| Compound | Space group | Method | Volume [Å³ per atom] |
|---|---|---|---|
| SrSnZnSb2 | Cmc2_1, No. 36 | optPBE-vdW | 30.5 |